Computed values

compound	symmetry	system	method	remark	result
PtSe6SnTi	Cm	-	rVV10	-	formation energy -0.55 eV per atom
Ca2LaNbO6	R3	biaxially strained by +1% in the (0001) plane	r2SCAN meta-GGA	without LO-TO splitting	highest zone-center phonon frequency 716 cm⁻¹
CSiTi2	P4/mmm	+1% [100] uniaxial strain	HSE06 hybrid DFT	-	lowest optical phonon at the zone centre (negative if imaginary) -92.18 cm⁻¹
CoFe2Ni3	P2/m	-	r2SCAN meta-GGA	-	mean distance from the Ni site to its 12 nearest neighbours 2.497 Å